Y2Ba3O6 in I4/mmm was studied in r2SCAN, where its calculated density equals 5.54 g/cm^3, its energy above the convex hull of competing phases equals 48 meV per atom and its cohesive energy of the solid equals 6.09 eV/atom.
Within r²SCAN+rVV10, Bi3Y4 in I-43d is found to have a calculated density of 7.95 g/cm^3, an energy above the convex hull of competing phases of 37 meV per atom, a cohesive energy of the solid of 4.53 eV/atom and a Fermi-level density of states of 0.30 per eV per atom.
Sc4MnS7 in Cm was studied in r2SCAN, where its calculated density equals 3.33 g/cm^3, its energy above the convex hull of competing phases equals 79 meV per atom and its cohesive energy of the solid equals 5.28 eV/atom.
Within r2SCAN, tetragonal strontium magnesium tungstate is found to have a calculated density of 6.44 g/cm^3, an energy above the convex hull of competing phases of -48 meV per atom and a cohesive energy of the solid of 6.05 eV/atom.
Mg6VO8 in Fm-3m was studied in r2SCAN, where its calculated density equals 3.64 g/cm^3, its energy above the convex hull of competing phases equals 27 meV per atom and its cohesive energy of the solid equals 5.40 eV/atom.
Within r2SCAN, Ti4SmN6 in Cmcm is found to have a calculated density of 6.01 g/cm^3, an energy above the convex hull of competing phases of -30 meV per atom and a Fermi-level density of states of 0.16 per eV per atom.
Within r2SCAN, Sr2MnTeO6 in P21/c is found to have a calculated density of 5.83 g/cm^3, an energy above the convex hull of competing phases of 31 meV per atom and a cohesive energy of the solid of 4.94 eV/atom.
W4Gd2O15 in P21/c was studied in r²SCAN+U+rVV10, where its calculated density equals 6.40 g/cm^3 and its energy above the convex hull of competing phases equals 56 meV per atom.
Within r2SCAN, Hg4OS3 in P-43m is found to have a calculated density of 8.01 g/cm^3, an energy above the convex hull of competing phases of 212 meV per atom, a cohesive energy of the solid of 1.88 eV/atom and a Fermi-level density of states of 0.01 per eV per atom.
indium gallium zinc oxide in R3m was studied in r2SCAN, where its calculated density equals 6.40 g/cm^3, its energy above the convex hull of competing phases equals 22 meV per atom and its cohesive energy of the solid equals 4.46 eV/atom. In experiments on ZnInGaO4 (amorphous), the density is 5.9 g/cm³ (film, X-ray reflectivity).
SnPb4Tl4 in I4/mmm was studied in r²SCAN+rVV10, where its calculated density equals 10.96 g/cm^3, its energy above the convex hull of competing phases equals 16 meV per atom, its cohesive energy of the solid equals 2.81 eV/atom and its Fermi-level density of states equals 0.37 per eV per atom.
Al5NiFe in Cmcm was studied in r2SCAN, where its calculated density equals 4.34 g/cm^3, its energy above the convex hull of competing phases equals 9 meV per atom, its cohesive energy of the solid equals 4.25 eV/atom and its Fermi-level density of states equals 0.19 per eV per atom.
Mn3Pd5 in P4/mmm was studied in r2SCAN, where its calculated density equals 9.77 g/cm^3, its energy above the convex hull of competing phases equals 24 meV per atom, its cohesive energy of the solid equals 4.23 eV/atom and its Fermi-level density of states equals 0.47 per eV per atom.
Ce3VO6 in R-3 was studied in r2SCAN, where its calculated density equals 6.27 g/cm^3, its energy above the convex hull of competing phases equals 56 meV per atom and its cohesive energy of the solid equals 6.77 eV/atom.
lanthanum copper oxytelluride in P4/nmm was studied in r²SCAN+rVV10, where its calculated density equals 7.15 g/cm^3, its energy above the convex hull of competing phases equals 5 meV per atom and its cohesive energy of the solid equals 5.54 eV/atom.
Within r2SCAN, SrPdHg4 in Cmcm is found to have a calculated density of 11.19 g/cm^3, an energy above the convex hull of competing phases of 6 meV per atom, a cohesive energy of the solid of 1.68 eV/atom and a Fermi-level density of states of 0.35 per eV per atom.
Within r2SCAN, Au2Mg5Ba in Immm is found to have a calculated density of 5.46 g/cm^3, an energy above the convex hull of competing phases of 3 meV per atom, a cohesive energy of the solid of 2.64 eV/atom and a Fermi-level density of states of 0.57 per eV per atom.
Within r²SCAN+rVV10, Al3Ca2Ge in R-3m is found to have a calculated density of 3.16 g/cm^3, an energy above the convex hull of competing phases of 48 meV per atom, a cohesive energy of the solid of 3.71 eV/atom and a Fermi-level density of states of 0.38 per eV per atom.
Ta4CN in P-3m1 was studied in r2SCAN, where its calculated density equals 15.28 g/cm^3, its energy above the convex hull of competing phases equals 58 meV per atom, its cohesive energy of the solid equals 8.19 eV/atom and its Fermi-level density of states equals 0.38 per eV per atom.
Within r2SCAN, wurtzite-stannite copper zinc germanium sulfide is found to have a calculated density of 4.41 g/cm^3, an energy above the convex hull of competing phases of 6 meV per atom and a cohesive energy of the solid of 3.68 eV/atom. In the lab, Cu2ZnGeS4 (Pmn21) shows a density of 4.37 g/cm³ (orthorhombic, experimental density).
CaGe3Se4 in Pm was studied in r²SCAN+rVV10, where its calculated density equals 4.94 g/cm^3, its energy above the convex hull of competing phases equals 65 meV per atom and its cohesive energy of the solid equals 3.85 eV/atom.
Within r2SCAN, cesium tetrabromogallate in Pnma is found to have a calculated density of 3.71 g/cm^3, an energy above the convex hull of competing phases of -124 meV per atom and a cohesive energy of the solid of 2.90 eV/atom.
BeAs2 in I4122 was studied in r2SCAN, where its calculated density equals 4.85 g/cm^3, its energy above the convex hull of competing phases equals 256 meV per atom and its cohesive energy of the solid equals 3.16 eV/atom.
Within r²SCAN+U, trirutile-type lithium hexafluoromolybdate(IV) is found to have a calculated density of 3.74 g/cm^3 and an energy above the convex hull of competing phases of -41 meV per atom.